DFT results

At the transition-state theory on PBE0-D3(BJ) level, the gas-phase reaction SiMe(NMe2)3 → SiHMe(NMe2)2 + MeN=CH2 (remark: not checked against measurements) shows a log10 of the high-pressure rate constant in s⁻¹ (200 °C) of -23.2, a log10 of the high-pressure rate constant in s⁻¹ (300 °C) of -16.8 and a log10 of the high-pressure rate constant in s⁻¹ (400 °C) of -12.4.